Simulation summary

CrTaO₄ (chromium tantalate) [#109] by mBJ => maximum local spin moment 2.751 Bohr magnetons
Hf2InC MAX phase [P63/mmc], +3% biaxial strain in the (0001) plane by PET-MAD-S 1.6 (machine-learned potential) => atomic volume 18.3 Å³/atom